Simulation summary

| compound | space group | system | theory | remark | result |
|---|---|---|---|---|---|
| gas-phase dissociative electron attachment e⁻ + Se(NEt2)(OH) → Se(NEt2)⁻ + OH | - | - | B2GP-PLYP-D3(BJ)//ωB97X-D3(BJ) | not checked against measurements | thermochemical threshold energy at 0 K 1.07 eV |
| amorphous oxide of In and Ga in the atomic ratio 1:1 | - | In atom (with a share of the trapped electrons; neighbours O at 2.02, 2.09 and 2.23 Å; nearest metal Ga at 2.69 Å; 1.57 Å from the defect) at an O vacancy holding one H (charge -1; as H on metal; the missing O was bonded to 3 In and 1 Ga; nearest metals In at 1.6 Å, Ga at 1.7 Å, In at 2.4 Å, In at 2.4 Å and Ga at 3.6 Å) | HSE06 on r²SCAN geometries | such values missed their lab check, which had only other elements; a learned potential made the glass; metals trap two of the electrons, and in HSE06 such forms are almost never as stable as charge +1 | quadrupole coupling C_Q of ¹¹⁵In 392 MHz; field-gradient asymmetry η 0.79 |
| reactant complex (RC) of the protolysis YCl₃(g) + N₂H₄(g) → Y(NH₂NH)Cl₂(g) + HCl(g) | - | multiplicity = 1 | PW6B95-D3(BJ)//ωB97X-D3(BJ) | not checked against measurements | enthalpy at 298 K relative to the separated reactants -148.3 kJ/mol |
| amorphous Ga-Zn oxide (Ga:Zn = 5:1) | - | O atom (bonded to 2 Ga and 1 Zn; 3.47 Å from the defect) at interstitial H (charge -1; as a hydroxyl; nearest metals Ga at 2.3 Å, Ga at 2.4 Å, Ga at 2.6 Å, Ga at 2.7 Å and Zn at 3.1 Å) | HSE06 on r²SCAN geometries | such values missed their lab check; a learned potential made the glass; metals trap two of the electrons | quadrupole coupling C_Q of ¹⁷O 6.37 MHz |
| the reaction Ti(CH3)Cl3(g) + 33/8 SiH2I2(g) → TiSi2(s) + 1/4 SiI3CH3(g) + 15/8 SiI4(g) + 9/4 H2(g) + 3/4 CH4(g) + 3 HCl(g) | - | - | r²SCAN+rVV10//rev-vdW-DF2 | this method missed its lab check, putting depositions too far uphill | electronic reaction energy 1.24 eV; reaction free energy with each gas at 1 bar (200 °C) 0.08 eV; reaction free energy with each gas at 1 bar (300 °C) -0.16 eV; reaction free energy with each gas at 1 bar (400 °C) -0.40 eV |
| W | Im3̄m, no. 229 | O–O interstitial–interstitial complex, pair at 2.11 Å in a cell of 108 lattice sites, bridged by 2 host atoms, 4 W in the first shell of each O | PBEsol on rescaled r²SCAN geometries | not checked against measurements; the interaction reaches far, so further shells and periodic images may matter | binding energy (positive if they attract) 0.666 eV |
| solid C9H18N3O6Sb (SMILES CN(C)C(=O)[O][Sb]([O]C(=O)N(C)C)[O]C(=O)N(C)C) | - | molecular solid crystallizing in P21/c, primitive cell containing 4 formula units | PBE0-D4//rev-vdW-DF2 | the same calculation in rev-vdW-DF2 missed its lab check on differences between like compounds; melting and decomposition are ignored | log10 of the vapor pressure in Pa (25 °C) -4.1; log10 of the vapor pressure in Pa (125 °C) 1.6; log10 of the vapor pressure in Pa (175 °C) 3.5; log10 of the vapor pressure in Pa (225 °C) 4.9; sublimation temperature at a vapor pressure of 1 Torr 411 K |
| clean In₀.₅Ga₀.₅As(110) | - | C atom (bonded to 2 H, C and S) of intact adsorbed EtSH, coverage 0.69 × 10¹⁴ cm⁻² | PBEsol ΔSCF on r²SCAN+rVV10 geometries | its lab check passed, but had no case like this; the alloy is an ordered stand-in | core-level C 1s binding energy (from the vacuum level of the adsorbate-free surface, calibrated to one measured line) 290.47 eV |
| hydroxylated α-cristobalite SiO₂(101) (single silanols, 4.9 OH/nm²) | - | surface O atom (bonded to H and Si, and to Al of the adsorbate; 0.2 Å above the adsorbate-free surface's top heavy atom) beside intact adsorbed Al(tBu)3, coverage 0.61 × 10¹⁴ cm⁻² | r²SCAN ΔSCF on r²SCAN+rVV10 geometries | its lab check passed, but had no case like this | core-level O 1s binding energy (from the vacuum level of the adsorbate-free surface, calibrated to one measured line) 539.29 eV; core-level O 1s binding-energy shift (relative to the substrate's own line) 1.32 eV; initial-state part of the O 1s shift (relative to the substrate's own line) 1.27 eV; final-state (screening) part of the O 1s shift (relative to the substrate's own line) 0.05 eV |
| wurtzite Al0.67Sc0.33N with Hf on 8.33% of the cation sites and C on 8.33% of the anion sites | - | stress-free, one quasi-random Al28Sc16Hf4C4N44 cell | r²SCAN+rVV10 | not checked against measurements | lattice constant a 3.339 Å; lattice constant c 4.925 Å |
| short-circuited TaN(111)/Hf₀.₅Zr₀.₅O₂(001)/TaN(111) capacitor with a polar Pca2_1 film and Ta-terminated electrodes | - | 8 cation planes thick, ordered alloy, rock-salt TaN strained to fit the film, abrupt single-domain model, polarization counted from cubic fluorite, with 1 O added for each outermost cation at its top interface, polarized toward the top interface | RPBE on r²SCAN+rVV10 geometries | not checked against measurements; an electrode reconstructed; an electrode reconstructed in the reference capacitor | shift of the top interface's electron barrier from the stoichiometric interface's -1.04 eV |
| cyclo[CH(SiI)CHCHCHCH] on the Ni/Si-terminated NiSi (010) facet (axis convention b < a < c) | - | - | rev-vdW-DF2 | - | shortest bond from adsorbate Si to surface Si 2.33 Å; shortest bond from adsorbate Si to surface Ni 2.33 Å; shortest bond from adsorbate C to surface Si 1.93 Å; shortest bond from adsorbate C to surface Ni 2.15 Å; I-Si bond length within the adsorbate 2.53 Å; Si-C bond length within the adsorbate 1.97 Å |